Calculations on TlInSn₂Br₆ (No. 146) with r²SCAN+rVV10 yield a Tl 6s electron count per atom (filled states) of 2.0, a DOS-weighted average of E − E_VBM over occupied Tl 6s states of -3.87 eV, a Tl 6p electron count per atom (filled states) of 0.8, an In 5s electron count per atom (filled states) of 1.9, a DOS-weighted average of E − E_VBM over occupied In 5s states of -2.12 eV and an In 5p electron count per atom (filled states) of 0.8.
Calculations on YPt₂Al₃ (No. 191) with r2SCAN yield an optical dielectric constant (real part, 633 nm) of -6.8 and an imaginary part of the dielectric function at 633 nm of 12.
Calculations on KBi(SO₄)₂ (No. 155) with r2SCAN yield an E_hull of 33 meV atom⁻¹, a cohesive energy of the solid of 4.29 eV per atom, a density of 4.20 g/cc and a heat of formation with spin-orbit effects included of -1.590 eV per atom.
Calculations on Mn₃OF₈ (No. 9) with r²SCAN+U shifted to the HSE06 gap yield a static index of refraction (electronic only) of 1.92, an ε_inf of 3.70, an optical constant n at 589 nm of 2.11, a birefringence Δn at long wavelengths of 0.138, a double refraction for 589 nm light of 0.159 and a direct absorption edge (α = 1 μm⁻¹) of 2.54 eV.